Q: What does r2SCAN meta-GGA give for a neutral N vacancy defect (VN) (next to 2 Ga, 1 Sc and 1 Y) in ScGaYAlN4 in Pm (32-atom cell)?
A: The average displacement of first-nearest-neighbor atoms away from the defect site is -0.006 angstrom and the max. displacement of host atoms is 0.120 angstrom.

Task: estimate the DFT (PBEsol) result for a neutral Cu vacancy defect (VCu) (site 2 of 4) in AgCu7O4 in P2/m (24-atom cell).
Answer: average displacement of first-nearest-neighbor atoms away from the defect site -0.135 angstrom and max. displacement of host atoms 0.161 angstrom

Task: estimate the DFT (PBE) result for neutral Fe on the Sc site (FeSc) in ScRuFe2O6 in R3 (40-atom cell) (remark: doubtful).
Answer: average displacement of first-nearest-neighbor atoms away from the defect site -0.042 angstrom and max. displacement of host atoms 0.107 angstrom

Q: What does DFT (PBE) give for a neutral Li vacancy defect (VLi) (site 2 of 3) in Li6SiWS8 in P-42m (32-atom cell)?
A: The average displacement of first-nearest-neighbor atoms away from the defect site is -0.030 angstrom and the max. displacement of host atoms is 0.069 angstrom.

Q: What does r2SCAN meta-GGA give for neutral Cr on the Mg site (CrMg) in magnesiochromite (magnesium chromite) (28-atom cell) (remark: not the ground state)?
A: The average displacement of first-nearest-neighbor atoms away from the defect site is 0.025 angstrom and the max. displacement of host atoms is 0.039 angstrom.

Q: What does DFT (PBEsol) give for neutral Y on the Ta site (YTa) in M'-yttrium tantalate (24-atom cell)?
A: The average displacement of first-nearest-neighbor atoms away from the defect site is 0.193 angstrom and the max. displacement of host atoms is 0.353 angstrom.

Task: estimate the DFT (PBE) result for a neutral C vacancy defect (VC) in magnesite (magnesium carbonate) in R-3c (40-atom cell).
Answer: average displacement of first-nearest-neighbor atoms away from the defect site -0.008 angstrom and max. displacement of host atoms 0.047 angstrom

Q: What does PBE+D3(BJ) give for a neutral Sb vacancy (site 3 of 3) in BiSbTe2 in P3m1 (36-atom cell)?
A: The average displacement of first-nearest-neighbor atoms away from the defect site is -0.127 angstrom and the max. displacement of host atoms is 0.140 angstrom.

Task: estimate the DFT-LDA result for a neutral Si vacancy defect (VSi) (site 5 of 5) in SnGeSi14 in P-42m (32-atom cell).
Answer: average displacement of first-nearest-neighbor atoms away from the defect site -0.190 angstrom and max. displacement of host atoms 0.206 angstrom

Q: What does DFT (PBEsol) give for neutral Se on the Te site (SeTe) in MgHgSeTe in P3m1 (36-atom cell)?
A: The average displacement of first-nearest-neighbor atoms away from the defect site is -0.150 angstrom and the max. displacement of host atoms is 0.181 angstrom.

Task: estimate the r2SCAN meta-GGA result for neutral Ag on the Zn site (AgZn) in ZnAg3 in P63/mmc (24-atom cell).
Answer: average displacement of first-nearest-neighbor atoms away from the defect site 0.026 angstrom and max. displacement of host atoms 0.030 angstrom

Q: What does DFT-LDA give for a neutral In vacancy defect (VIn) (site 3 of 4) in In4GaAlN6 in P3m1 (36-atom cell)?
A: The average displacement of first-nearest-neighbor atoms away from the defect site is 0.111 angstrom and the max. displacement of host atoms is 0.184 angstrom.

Q: What does DFT (PBE) give for a neutral C vacancy defect (VC) in 2H-silicon carbide (under +1.5% of biaxial strain in the (0001) plane, 36-atom cell)?
A: The average displacement of first-nearest-neighbor atoms away from the defect site is -0.013 angstrom and the max. displacement of host atoms is 0.045 angstrom.

Q: What does DFT (PBEsol) give for a neutral N vacancy defect (VN) (site 1 of 8) in SnGe3Si2N8 in Pm (28-atom cell)?
A: The average displacement of first-nearest-neighbor atoms away from the defect site is -0.108 angstrom and the max. displacement of host atoms is 0.229 angstrom.

Task: estimate the DFT (PBE) result for neutral Ga on the Al site (GaAl) in Ga2AlAs3 in P3m1 (24-atom cell).
Answer: average displacement of first-nearest-neighbor atoms away from the defect site 0.013 angstrom and max. displacement of host atoms 0.015 angstrom

Q: What does DFT (PBEsol) give for a neutral N vacancy defect (VN) (next to 2 Hf and 4 Ti) in HfTi4N5 in C2/m (30-atom cell)?
A: The average displacement of first-nearest-neighbor atoms away from the defect site is 0.068 angstrom and the max. displacement of host atoms is 0.105 angstrom.

Task: estimate the DFT (PBEsol) result for a neutral Zn vacancy defect (VZn) in MgCd2ZnS4 in P3m1 (32-atom cell).
Answer: average displacement of first-nearest-neighbor atoms away from the defect site 0.013 angstrom and max. displacement of host atoms 0.274 angstrom

Q: What does DFT (PBEsol) give for a neutral O vacancy defect (VO) in hexagonal lanthanum oxysulfide in P-3m1 (30-atom cell)?
A: The average displacement of first-nearest-neighbor atoms away from the defect site is 0.099 angstrom and the max. displacement of host atoms is 0.100 angstrom.

Task: estimate the DFT (PBEsol) result for a neutral O vacancy defect (VO) (next to 3 Ga and 1 Sc) in Sc2InGaO6 in P-3m1 (30-atom cell).
Answer: average displacement of first-nearest-neighbor atoms away from the defect site 0.303 angstrom and max. displacement of host atoms 0.886 angstrom

Q: What does DFT-LDA give for a neutral Ta vacancy defect (VTa) in TaMoN2 in P-3m1 (36-atom cell)?
A: The average displacement of first-nearest-neighbor atoms away from the defect site is 0.021 angstrom and the max. displacement of host atoms is 0.106 angstrom.

Task: estimate the DFT-LDA result for a neutral Si vacancy defect (VSi) (5-fold site) in CaBe2Ge2-type CeIr2Si2 (30-atom cell).
Answer: average displacement of first-nearest-neighbor atoms away from the defect site -0.050 angstrom and max. displacement of host atoms 0.098 angstrom

Q: What does DFT (PBE) give for a neutral O vacancy defect (VO) (site 2 of 3) in GeSi3O8 in Cmmm (24-atom cell)?
A: The average displacement of first-nearest-neighbor atoms away from the defect site is -0.059 angstrom and the max. displacement of host atoms is 0.449 angstrom.

Q: What does PBE+D3(BJ) give for a neutral S vacancy (site 6 of 8) in NbWMo2S8 in P3m1 (36-atom cell)?
A: The average displacement of first-nearest-neighbor atoms away from the defect site is 0.002 angstrom and the max. displacement of host atoms is 0.083 angstrom.

Task: estimate the PBE+D3(BJ) result for neutral Te on the Mo site (TeMo) (site 4 of 4) in Mo4Se7Te in P3m1 (48-atom cell).
Answer: average displacement of first-nearest-neighbor atoms away from the defect site 0.194 angstrom and max. displacement of host atoms 0.394 angstrom